Within GGA-PBEsol, ZrO2:Sn (polar orthorhombic, Pca2_1) with Sn on 3.12% of cation sites and 1.56% of O sites vacant, the vacancies uncompensated (no applied stress, one SQS realization with cell contents Zr31SnO63) (remark: not checked against measurements) is found to have a mean static permittivity (at fixed strain) of 26.9, a mean optical permittivity of 5.63, a static permittivity along the long axis a (at fixed strain) of 23.2, a static permittivity along b (at fixed strain) of 28.9 and a static permittivity along the polar axis c (at fixed strain) of 28.8.
Within r²SCAN+rVV10, P21/c monoclinic Hf0.5Zr0.5O2 with cation-site Ta (6.25%) and anion-site N (3.12%) (no applied stress, one SQS realization with cell contents Hf15Zr15Ta2O62N2) is found to have a mean static permittivity (at fixed strain) of 19.0, a lowest principal static permittivity (at fixed strain) of 15.5, a middle principal static permittivity (at fixed strain) of 20.0 and a highest principal static permittivity (at fixed strain) of 21.3.
Cr-doped polar orthorhombic ZrO2 (Pca2₁) with Cr on 12.5% of cation sites and charge-compensating vacancies on 3.12% of O sites (no applied stress, one SQS realization with cell contents Zr28Cr4O62) was studied in r²SCAN, where its mean static permittivity (at fixed strain) equals 25.3, its static permittivity along the long axis a (at fixed strain) equals 22.1, its static permittivity along b (at fixed strain) equals 25.6 and its static permittivity along the polar axis c (at fixed strain) equals 28.0.
Within GGA-PBEsol, P21/c HfO2 with 12.5% of the cations replaced by Si (no applied stress, one SQS realization with cell contents Hf28Si4O64) (remark: the monoclinic phase is strongly distorted) is found to have a mean static permittivity (at fixed strain) of 19.2, a lowest principal static permittivity (at fixed strain) of 15.7, a middle principal static permittivity (at fixed strain) of 19.8 and a highest principal static permittivity (at fixed strain) of 22.0.
P21/c monoclinic ZrO2 with cation-site Ta (3.12%) and anion-site N (1.56%) (no applied stress, one SQS realization with cell contents Zr31TaO63N) was studied in r²SCAN, where its mean static permittivity (at fixed strain) equals 20.4, its lowest principal static permittivity (at fixed strain) equals 16.6, its middle principal static permittivity (at fixed strain) equals 21.6 and its highest principal static permittivity (at fixed strain) equals 23.0.
Within r²SCAN, gadolinium-doped tetragonal HfO2 (space group P42/nmc) with Gd on 12.5% of its cation sites and compensating vacancies on 3.12% of its O sites (in-plane cell vectors of the polar phase's (001) plane scaled by +2% biaxial strain, own orientation of lowest energy, one special quasi-random Hf28Gd4O62 cell) (remark: the same calculation in r2SCAN+rVV10 missed its lab check; the tetragonal cell is distorted, and is tetragonal only on average) is found to have a mean static permittivity (at fixed strain) of 23.8, a static permittivity normal to the film (at fixed strain, with its fourfold axis in the film's plane) of 26.0, a lowest principal static permittivity (at fixed strain) of 18.5, a middle principal static permittivity (at fixed strain) of 25.2 and a highest principal static permittivity (at fixed strain) of 27.5.
Within r²SCAN, the P21/c phase of Hf0.5Zr0.5O2 (in-plane cell vectors of the polar phase's (011) plane scaled by +2% biaxial strain, own orientation of lowest energy, one special quasi-random Hf16Zr16O64 cell) (remark: not checked against measurements) is found to have a mean static permittivity (at fixed strain) of 21.1, a static permittivity normal to the film (at fixed strain, with its long axis at about 45° to the film's normal, its twofold axis in the film's plane and the normal within its obtuse angle) of 22.5, a mean optical permittivity of 4.92, a lowest principal static permittivity (at fixed strain) of 18.4, a middle principal static permittivity (at fixed strain) of 22.0 and a highest principal static permittivity (at fixed strain) of 22.8.
P21/c HfO2 with 3.12% of the cations replaced by Te (no applied stress, one SQS realization with cell contents Hf31TeO64) was studied in HSE, where its mean static permittivity (at fixed strain) equals 17.5, its lowest principal static permittivity (at fixed strain) equals 14.9, its middle principal static permittivity (at fixed strain) equals 18.1 and its highest principal static permittivity (at fixed strain) equals 19.4.